Computed values

formula & case & functional & remark & result \\
\hline
m-phase HfO2 (P21/c) containing aluminum at 6.25% and phosphorus at 6.25% of all cations & zero external stress, random alloy modelled by one Hf28Al2P2O64 SQS & DFT (r2SCAN) & - & mean static permittivity (at fixed strain) 17.0; lowest principal static permittivity (at fixed strain) 14.5; middle principal static permittivity (at fixed strain) 16.8; highest principal static permittivity (at fixed strain) 19.7 \\
monoclinic (P21/c) ZrO2 with Lu on 6.25% of the cation sites and compensating vacancies on 1.56% of the O sites & clamped to the polar phase's (001) plane at +2% biaxial strain, in its own lowest orientation, one quasi-random Zr30Lu2O63 cell & DFT (r2SCAN) & not checked against measurements & mean static permittivity (at fixed strain) 19.7; static permittivity normal to the film (at fixed strain, with its long axis in the film's plane and its twofold axis in the film's plane) 22.0; mean optical permittivity 4.76; lowest principal static permittivity (at fixed strain) 16.7; middle principal static permittivity (at fixed strain) 20.2; highest principal static permittivity (at fixed strain) 22.1 \\
perovskite-type KNbO3 & (001) film at +1% biaxial strain, space group Amm2, pseudocubic axes a ≤ b, single domain at 0 K and fixed strain & r2SCAN+rVV10 with PBEsol's Born charges and ε∞ & this method missed its lab check; functionals disagree over twofold along one direction; the cell is polar, so this may be a frozen ferroelectric's response & mean static permittivity 166; static permittivity normal to the film 449; static permittivity along a 24.9; static permittivity along b 24.9; static permittivity along c 449 \\
vacancy-compensated Ba-doped Pca2₁ HfO2, Ba on 3.12% of cation sites and vacancies on 1.56% of O sites & (111) film, +3% biaxial strain, one Hf31BaO63 SQS & r2SCAN+rVV10 & not checked against measurements & mean static permittivity (at fixed strain) 26.1; static permittivity normal to the film (at fixed strain) 23.0; mean optical permittivity 4.68; static permittivity along the long axis a (at fixed strain) 21.0; static permittivity along b (at fixed strain) 27.3; static permittivity along the polar axis c (at fixed strain) 30.0 \\
perovskite SrZrO3 with 6 Ba for Sr in 8 formula units & one quasi-random cell, stress-free, space group P21/m, pseudocubic axes a ≤ b ≤ c, single domain at 0 K and fixed strain & DFT (PBEsol) & the same calculation in r2SCAN+rVV10 missed its lab check & mean static permittivity 51.8; static permittivity along a 54.6; static permittivity along b 55.1; static permittivity along c 45.7 \\
polar orthorhombic HfO2 (space group Pca2₁) & film orientation (011), biaxial strain ε = -3% & DFT (r2SCAN) & not checked against measurements & mean static permittivity (at fixed strain) 20.3; static permittivity normal to the film (at fixed strain) 22.4; mean optical permittivity 4.73; static permittivity along the long axis a (at fixed strain) 17.4; static permittivity along b (at fixed strain) 22.5; static permittivity along the polar axis c (at fixed strain) 21.1 \\
monoclinic P21/c Hf0.5Zr0.5O2 with 6.25% cation-site Lu doping and 1.56% of O sites vacant for charge compensation & coherent with the (111) plane of the polar phase at +2% biaxial strain, in its own most stable orientation, one SQS supercell (Hf15Zr15Lu2O63) & DFT (LDA) & not checked against measurements & mean static permittivity (at fixed strain) 19.2; static permittivity normal to the film (at fixed strain, with its long axis at about 55° to the film's normal, its twofold axis at about 55° to the film's normal and the normal within its obtuse angle) 19.5; mean optical permittivity 5.23; lowest principal static permittivity (at fixed strain) 16.4; middle principal static permittivity (at fixed strain) 20.2; highest principal static permittivity (at fixed strain) 21.0 \\
monoclinic (P21/c) Hf0.5Zr0.5O2 with Er on 18.8% of the cation sites and compensating vacancies on 4.69% of the O sites & stress-free, one quasi-random Hf13Zr13Er6O61 cell & r2SCAN+rVV10 & - & mean static permittivity (at fixed strain) 17.5; lowest principal static permittivity (at fixed strain) 15.5; middle principal static permittivity (at fixed strain) 18.0; highest principal static permittivity (at fixed strain) 19.0 \\
rutile TiO2 with 1 Si for Ti in 8 formula units & (101) film clamped to the lattice of IrO2, space group P-1, the ideal rutile cell's axes, single domain at 0 K and fixed strain & r2SCAN+rVV10 with PBEsol's Born charges and ε∞ & this method missed its lab check; undoped rutile TiO2 comes out much too soft & mean static permittivity 101; static permittivity normal to the film 114; static permittivity along a 95.6; static permittivity along b 82.2; static permittivity along c 125 \\
anatase TiO2 supercell of 16 formula units with 1 Al and 1 Ta substituting for Ti & lowest arrangement found, stress-free, space group Pmm2, the ideal anatase cell's axes a ≤ b, single domain at 0 K and fixed strain & r2SCAN+rVV10 with PBEsol's Born charges and ε∞ & this method missed its lab check & mean static permittivity 41.0; static permittivity along a 48.1; static permittivity along b 50.2; static permittivity along c 24.8 \\
La,Nb-codoped polar orthorhombic Hf0.5Zr0.5O2 (Pca2₁) with 12.5% La and 12.5% Nb on the cation sites & zero external stress, random alloy modelled by one Hf12Zr12La4Nb4O64 SQS & r2SCAN+rVV10 & linear only in small fields & mean static permittivity (at fixed strain) 30.8; static permittivity along the long axis a (at fixed strain) 23.7; static permittivity along b (at fixed strain) 30.7; static permittivity along the polar axis c (at fixed strain) 38.1 \\
vacancy-compensated Sr-doped Pca2₁ HfO2, Sr on 6.25% of cation sites and vacancies on 3.12% of O sites & zero external stress, random alloy modelled by one Hf30Sr2O62 SQS & DFT (r2SCAN) & - & mean static permittivity (at fixed strain) 22.0; static permittivity along the long axis a (at fixed strain) 20.3; static permittivity along b (at fixed strain) 22.4; static permittivity along the polar axis c (at fixed strain) 23.2 \\
t-phase HfO2 (P42/nmc) with 6.25% La (cation-site basis) and 1.56% compensating O vacancies (O-site basis) & coherent with the (111) plane of the polar phase at +2% biaxial strain, in its own most stable orientation, one SQS supercell (Hf30La2O63) & DFT (r2SCAN) & the same calculation in r2SCAN+rVV10 missed its lab check; the tetragonal cell is distorted, and is tetragonal only on average & mean static permittivity (at fixed strain) 29.1; static permittivity normal to the film (at fixed strain, with its fourfold axis at about 55° to the film's normal) 24.5; lowest principal static permittivity (at fixed strain) 21.5; middle principal static permittivity (at fixed strain) 28.6; highest principal static permittivity (at fixed strain) 37.2 \\
vacancy-compensated Er-doped Pca2₁ ZrO2, Er on 6.25% of cation sites and vacancies on 1.56% of O sites & zero external stress, random alloy modelled by one Zr30Er2O63 SQS & hybrid DFT (HSE06) & - & mean static permittivity (at fixed strain) 25.0; static permittivity along the long axis a (at fixed strain) 20.9; static permittivity along b (at fixed strain) 26.2; static permittivity along the polar axis c (at fixed strain) 27.8 \\
t-phase HfO2 (P42/nmc) with 6.25% In (cation-site basis) and 1.56% compensating O vacancies (O-site basis) & coherent with the (001) plane of the polar phase at -2% biaxial strain, in its own most stable orientation, one SQS supercell (Hf30In2O63) & DFT (PBEsol) & the same calculation in r2SCAN+rVV10 missed its lab check; the tetragonal cell is distorted, and is tetragonal only on average & mean static permittivity (at fixed strain) 27.8; static permittivity normal to the film (at fixed strain, with its fourfold axis in the film's plane) 31.9; lowest principal static permittivity (at fixed strain) 20.8; middle principal static permittivity (at fixed strain) 30.4; highest principal static permittivity (at fixed strain) 32.2 \\
tetragonal (P42/nmc) ZrO2 with Ca on 3.12% of the cation sites and compensating vacancies on 1.56% of the O sites & clamped to the polar phase's (001) plane at 0% biaxial strain, in its own lowest orientation, one quasi-random Zr31CaO63 cell & DFT (LDA) & the same calculation in r2SCAN+rVV10 missed its lab check & mean static permittivity (at fixed strain) 43.5; static permittivity normal to the film (at fixed strain, with its fourfold axis in the film's plane) 55.0; lowest principal static permittivity (at fixed strain) 20.8; middle principal static permittivity (at fixed strain) 52.0; highest principal static permittivity (at fixed strain) 57.7 \\